* AlN(10-10) with 1 ML of NH2 on Al and 1 ML of H on N (1 ML = one per top-layer atom of that element), Al atom (in C2H8AlN2; bonded to N and C, and to 2 N of the surface) of the adsorbed product of the step N-AlEt2* + N2H4 → N-AlEt(NHNH2)* + C2H6 (earlier: AlEt3 monomer binds at N-H and loses Et as C2H6), surface coverage 1.08 nm⁻²: r2SCAN ΔSCF on r2SCAN+rVV10 geometries (remark: not checked against measurements; the product may have lower forms) Al 2p3/2 binding energy shift with respect to Al bound to 3 C in gas-phase triethylaluminum -1.69 eV, initial-state part of the Al 2p3/2 shift (relative to Al bonded to 3 C in gaseous AlEt3) -0.43 eV, final-state (screening) part of the Al 2p3/2 shift (relative to Al bonded to 3 C in gaseous AlEt3) -1.26 eV
* pristine (1-102) facet of α-phase Al2O3, surface Al atom (bonded to 5 O, and to O of the adsorbate; 0.2 Å below the adsorbate-free surface's top heavy atom) beside intact adsorbed MeOH, surface coverage 0.82 nm⁻²: PBEsol ΔSCF on r2SCAN+rVV10 geometries XPS chemical shift of Al 2p3/2 from the substrate component 0.11 eV